{"formula": "monoclinic scandium yttrium nitride Sc5YN6", "sg": "C2/m, No. 12", "xc": "GGA-PBEsol", "minimum first-shell distance around Y [Å]": 2.327, "maximum distance from Y to its first-shell neighbors [Å]": 2.334}